[r2SCAN] Al3Tc4 (I4/mmm, no. 139): phonon-limited resistivity at 300 K along the most conductive direction (r2SCAN, with any spin-orbit correction) = 16.79 μΩ cm
[r2SCAN] Nb2B3 (Cmcm): phonon-limited resistivity at 300 K along the most conductive direction (r2SCAN, with any spin-orbit correction) = 8.97 μΩ cm
[r2SCAN] NbTi3C (C2/m, no. 12): phonon-limited resistivity at 300 K along the most conductive direction (r2SCAN, with any spin-orbit correction) = 102.33 μΩ cm
[r2SCAN] PdBaGe2 (Pmmn, no. 59): phonon-limited resistivity at 300 K along the most conductive direction (r2SCAN, with any spin-orbit correction) = 19.56 μΩ cm